DFT results

r2SCAN+rVV10 predicts that bis(ethylcyclopentadienyl)ruthenium adsorbed on hydroxylated hexagonal La2O3(0001) (10.0 OH/nm²) (1.20 nm² cell) (remark: the slab has a lower form; the surface has many forms, and lower ones may exist) has a shortest distance from the molecule's H to the surface's La of 2.89 angstrom and a net Bader charge of the adsorbed molecule of -0.01 e.